DFT results

1. Y5Rh15B4 (P4/mmm): r2SCAN meta-GGA ρλ product along the least favorable axis 33.4 ×10⁻¹⁶ Ω m², spin polarisation of the current -13 %
2. Ru5CuSi4 (P4/mmm): r2SCAN meta-GGA ρλ product along the least favorable axis 28.4 ×10⁻¹⁶ Ω m²
3. Sc2MnRu3 (P63/mmc): r2SCAN meta-GGA ρλ product along the least favorable axis 16.4 ×10⁻¹⁶ Ω m²
4. Ti3Fe4As4 (Pm): r2SCAN meta-GGA ρλ product along the least favorable axis 80.2 ×10⁻¹⁶ Ω m²